* CrRhAu [P4/nmm, #129]: MACE-MPA-0 (machine-learned potential) (remark: not the ground state) isotropic shear modulus μ (Hill approximation) 50.33 GPa, VRH-averaged elastic modulus E 135.4 GPa, C11 224.6 GPa, C12 81.77 GPa, C13 123.0 GPa, C33 211.9 GPa
* Sc$_6$RuTe$_2$ [P$\bar{6}$2m, #189], [1$\bar{1}$00] axis strained uniaxially by -0.75%: MS-PBEl theoretical band gap E$_g$ 0.00 eV
* VPO$_5$ [P4$_2$/mbc, #135], [001] axis strained uniaxially by +1%: evGW0@r2SCAN theoretical direct band gap 4.414 eV
* RbOsOBr$_4$ [C2/m, #12], lattice fixed to that of KOsOBr$_4$: rev-vdW-DF2 (remark: doubtful: the average over energy may be far from the value at the Fermi level itself, and can even change the other way) average DOS within approximately ±0.2 eV of the Fermi level 0.933 states/eV per atom
* Fe2Co3Pt2Ni [Amm2]: PBEsol+DMFT largest screened d-shell local moment in the paramagnetic phase 2.405 μB, largest instantaneous d-shell moment m$_{inst}$ 2.672 μB
* GaCl3 [P-1], at 8 GPa: DSH theoretical direct band gap 5.899 eV, median energy of optical transitions 11.95 eV
* SrRuFeO$_6$ [P$\bar{3}$1c, #163], (0001) plane strained biaxially by -4.5%: M05 (remark: doubtful) largest atomic spin magnetic moment 2.639 μB
* Sb$_3$AsS$_3$ [R$\bar{3}$m, #166], (0001) plane strained biaxially by +1.5%: r2SCAN+D3(BJ) average volume per atom 25.2 Å³ per atom
* Pd$_5$Cu$_4$ [I4/mmm, #139], (100) plane strained biaxially by -1%: r2SCAN meta-GGA average volume per atom 13.4 Å³ per atom
* Ba$_2$SiOSe$_3$ [P2$_1$/m, #11]: r2SCAN meta-GGA (remark: doubtful) m$_h$* (harmonic average over directions) 0.591 m₀
* Na6CdSn2 [C2/m], at 4 GPa: r2SCAN meta-GGA average DOS within approximately ±0.2 eV of the Fermi level 0.099 states/eV per atom
* γ-MgH2 [Pbcn], -1.6% uniaxial strain along [010]: PBE0 theoretical direct band gap 5.466 eV